First-principles data

Formula; Space group; Theory; G [GPa]; Young's modulus E [GPa]
cubic Cs3Sb; Fm-3m; r2SCAN+rVV10; 6; 15
YFe2GaC; Cmcm; r2SCAN; 56; 147
MnNbGe; P-62m; PBEsol; 97; 247
ZrMgCu₂S₄; I-4; r2SCAN; 18; 50
NiSr₂N₂; I4/mmm; r2SCAN; 41; 104
stannite CuZn2InS4; I-42m; r2SCAN; 31; 83
IrCo₂Re; Cmcm; r2SCAN; 149; 383
FePO4; I-4; r2SCAN+U; 13; 30
FeVO4; Cc; r2SCAN+U; 61; 157
ScCa₄AsS₄; I4/mmm; r2SCAN; 47; 114
Ca2VO4; Cmce; r2SCAN+U; 84; 214
NaAl(CO3)2·10H2O; P-1; r2SCAN+rVV10; 12.9; 32.6
tetragonal spinel trimanganese tetraoxide; -; r2SCAN+U; 50; 133
Bi₃Co₅Zr₅; R3m; r2SCAN; 55; 144
Co₂AcSi₂; I4/mmm; r2SCAN; 60; 148
Fe₂ZnS₄; Pc; r2SCAN; 21; 53
Zn2SiO4-III; Pnma; r2SCAN; 38; 99
RuMnO₃; R-3; r2SCAN+U; 20; 56
IrCoMnSi; P4/nmm; r2SCAN; 120; 310
WMn₂F₇; C2; r2SCAN+U; 17; 47
Mn₄TaTi; P6₃mc; r2SCAN; 96; 211
Al₄Rh₃Fe; Im-3m; r2SCAN; 125; 310
D03 CoFe₃; Fm-3m; r2SCAN; 100; 258
Ni3Bi2S2; C2/m; r2SCAN; 19; 53
NiV₂H₆; Cm; r2SCAN; 49; 127
MoLiO₂; R-3m; r2SCAN+U; 37; 98
V₄CrMg₂Cu₂NaO₁₆; C2/m; r2SCAN; 58; 149
NaHgAs; Pnma; r2SCAN; 16; 43
Ca₄HfSi₄O₁₄·5H₂O; P1; r2SCAN+rVV10; 44; 111
CuPtTa; Ama2; r2SCAN; 76; 207
KMn4IrAs2; P4/mmm; r2SCAN; 20; 52
SnPbSe₂; R-3m; r2SCAN+rVV10; 32; 80